Calculated properties

According to r2SCAN molecular dynamics, a primary N recoil in Si2N2O (sinoite phase, lattice parameters c < b < a, knock-on atom bound to 3 Si, supercell of 200 atoms at 0 K, launched with 29.7 eV in the [0.71 -0.33 1] direction, 32° from head-on toward a bonded neighbour, Si atom 1.4 Å ahead and 0.9 Å off the launch line, single run) has a displacement of the primary knock-on atom from its lattice site at 26.31 fs of 3.08 angstrom, a displacement of the primary knock-on atom from its lattice site at 38.43 fs of 4.14 angstrom, a displacement of the primary knock-on atom from its lattice site at 57.6 fs of 5.15 angstrom, a displacement of the primary knock-on atom from its lattice site at 87.22 fs of 5.98 angstrom, a displacement of the primary knock-on atom from its lattice site at 132.2 fs of 5.83 angstrom and a displacement of the primary knock-on atom from its lattice site at 196.45 fs of 5.34 angstrom.

According to CCSD(T)//ωB97X-D3(BJ), the gas-phase abstraction IrH(CO)4 + Cl → Ir(CO)4 + HCl (remark: the same calculation in ωB97M-V missed its lab check on transition metals' reaction enthalpies; strong spin-orbit coupling is left out) has a heat of reaction ΔH at 298 K of -115.8 kJ mol⁻¹.

At the r2SCAN level, an O atom (bonded to 3 In and 1 Zn at 2.02 to 2.25 Å) in amorphous In-Ga-Zn oxide (In:Ga:Zn = 3:1:1) (defect-free, quenched sample 7) (remark: such values missed their lab check; a learned potential made the glass) shows a ¹⁷O C_Q of 2.62 MHz and a quadrupolar asymmetry of 0.62.

According to CCSD(T) with measured sublimation enthalpies, the reaction 1/4 [CuCl]4(g) + 1/4 B2H6(g) → Cu(s) + 1/2 BHCl2(g) + 1/2 H2(g) has a ΔH_298K for the reaction of -0.19 eV.

At the B3LYP-D4/C-PCM level, the second transition structure for HO2⁻ oxidation of the Si-Ge bond in water, Si(OH)3-Ge(SiH3)3 cluster representing SiGe (3 further explicit waters, etchant at 1 mol/L, multistep oxidation; at this point: Si-Ge breaks) shows a length of the Si–Ge bond to the leaving group of 3.015 angstrom and an abs(ν_imag) of 67 cm⁻¹.

According to r2SCAN+rVV10, the band of the bend of SiH bonded to three Si (2 modes per cell) beside the reacting site before the step Si2H6(g) → SiH3* + SiH3* (at two bonded surface atoms (bare Si and bare Ge)) on otherwise hydrogen-terminated Si(110) surface (cell covering 1.3 square nanometres) has an intensity-weighted band centre (harmonic) of 628 cm⁻¹ and a harmonic frequency with H replaced by D of 470 cm⁻¹.

According to r2SCAN+rVV10, a free-standing (001) film of 6 cation layers cut from polar orthorhombic (Pca21) Hf0.5Zr0.5O2 (polar axis c, Hf and Zr in alternate planes, with 1 × (O replaced by 2 Cl) on each face per 26 Å² cell, faces named by its polarization as cut) (remark: not checked against measurements; the film left that phase as it relaxed, and what it became depends on the search; rough, as the bare film leaves this phase) has a surface reaction energy for HCl on the bare film, per O swapped for 2 Cl with H2O eliminated (negative if downhill) of -0.953 eV.

According to rev-vdW-DF2, SiF3N(CH3)2* → SiF2N(CH3)2* + F* on the Si/Ti-terminated C54-TiSi2(131) surface (lattice parameters a < b < c) (remark: this method missed its lab check; DFT didn't follow the whole path) has an intrinsic activation energy of the surface step, from the adsorbed reactant of 0.22 eV and a transition-state energy referenced to the vapour-phase reactant of -0.87 eV.

At the HSE06-D3(BJ)//r2SCAN+rVV10 level, the reaction N-H* + ZnEt2 → N-ZnEt* + C2H6 (first ligand exchange) on aminated monoclinic HfO2(001), with 3.8 bridging NH2 and 3.8 bridging OH per nm² (calculated in a cell of 1.06 square nanometers) shows a calculated thin-slab band gap including surface states before the reaction of 5.33 eV, a position of the slab's highest filled level on the vacuum scale prior to the reaction step of -6.71 eV, an E_LUMO − E_vac of the slab before reaction of -1.38 eV, a calculated HOMO–LUMO gap of the thin slab at the TS (including surface states) of 4.29 eV, a calculated thin-slab band gap including surface states after the reaction and removal of any gaseous product of 4.86 eV and an energy of the slab's highest occupied state with respect to vacuum after reaction and desorption of any gaseous byproduct of -6.52 eV.

According to PBEsol on HSE06 geometries, interstitial gold (Au_i) in wurtzite GaN (P63mc) (charge +2, spin 1/2, about Cs symmetry, nucleus: Ga with 4 N at 1.94 to 1.96 Å, 3.24 Å from the atom with the most spin) has a CQ(⁶⁹Ga) of 2.74 MHz and an atomic spin population (Voronoi partitioning) of -0.001 electrons.

At the optB88-vdW//rev-vdW-DF2 level, the reaction Ni(CH2CHCH2)(Cp)* → Ni(CH2CHCH2)* + (Cp)* on Si-terminated NiSi2(111) precovered with 7.8 Cl per nm² (1.15 nm² cell) (remark: the same calculation in rev-vdW-DF2 missed its lab check on clean surfaces' barriers; the surface itself rearranges; the layer rearranges into a higher form than its reference, and a lower one may exist; DFT didn't follow the whole path; it binds differently on the clean surface; the clean surface's value is doubtful) shows a ΔETS relative to the clean surface (gas-phase reference for both) of 3.23 eV.

At the r2SCAN+rVV10 level, a single Ag atom adsorbed on the Au(111) surface at a biaxial tensile strain of 1.5% (remark: not checked against measurements) shows an activation energy for adatom hopping along the easiest direction of 0.092 eV.

At the r2SCAN+rVV10 level, a Sr atom (bonded to 10 C, and to 2 O of the surface) of intact adsorbed Sr(C5Me5)2 on α-cristobalite SiO2(101) with 4.9 single silanols per nm² (coverage 0.61 per nm²) (remark: at best metastable, as a reacted form is lower) shows a minimum bond distance r_min(Sr–C) of 2.82 angstrom, a maximum Sr–C bond length of 3.07 angstrom, a min. Sr-O bond length (to surface) of 2.79 angstrom, a distance from Sr to the farthest surface O atom bonded to it of 2.97 angstrom and a height above the topmost non-hydrogen atom of the adsorbate-free surface of 1.9 angstrom.

According to r2SCAN+rVV10, the reaction SiH3CH3(g) → SiH2CH3* + H* (dissociative adsorption) at the two atoms of one dimer (bare Ge and bare Ge) on clean Si(001) 2×1 surface terminated by two atomic layers of Ge (cell cross-section 2.36 nm² parallel to the surface) has a ΔZPE‡ (transition state minus adsorbed state) of -0.04 eV, a ZPE correction to the transition state energy, referenced to the separated reactants of -0.02 eV, a ZPE shift of the initial-state adsorption energy (before reaction) of 0.02 eV and a ΔZPE of reaction (separated reactants → product) of 0.02 eV.

According to harmonic transition-state theory on rev-vdW-DF2, the reaction Al(CH3)3* → Al(CH3)2* + CH3* on Al-terminated RuAl(100) precovered with 1.9 PF3 per nm² (1.07 nm² of surface per periodic cell) (remark: this method missed its lab check on clean surfaces' barriers) has a log10 kb (s⁻¹ per site, unit coverages) at 300 °C of 9.0 and a base-10 logarithm of the reaction probability per incident gas molecule at 300 °C, if not blocked by the layer of 0.0.

According to r2SCAN, N replacing O, plus added H, near the interface of an amorphous Al2O3 layer on amorphous InGaZnO4 (distance from interface 2 into the amorphous InGaZnO4: 0.6 Å) (remark: one site in one model; includes a wider rearrangement of the stack; an unsure charge correction; its depth differs with its charge; the passivant doesn't stay bonded at the defect; not checked against measurements) has an E_bind of H (isolated-atom reference, positive = stable against loss of the atom), same charge +5 with and without the atom of 3.22 eV, an E_bind of H (isolated-atom reference, positive = stable against loss of the atom), same charge +4 with and without the atom of 3.46 eV and a binding energy of H relative to a free H atom (positive if bound), Fermi level at the VBM of amorphous InGaZnO4 of 4.16 eV.